{"formula": "C", "sg": "Fd-3m", "case": "Ru on C's site, charge -1, spin 1/2, about C3v symmetry, nucleus: Ru with 12 C at 1.81 to 2.58 Å, part of the defect and with the most spin", "xc": "r2SCAN on HSE06 geometries", "remark": "not checked against measurements", "C_Q(¹⁰¹Ru) [MHz]": -288}
{"formula": "α-Al2O3", "sg": "R-3c", "case": "point defect Ru_Al, charge +1, spin 1, about C1 symmetry, nucleus: Ru with 6 O at 1.93 to 1.99 Å, part of the defect and with the most spin", "xc": "HSE06", "remark": "not checked against measurements", "C_Q(¹⁰¹Ru) [MHz]": 244, "EFG asymmetry parameter η": 0.11}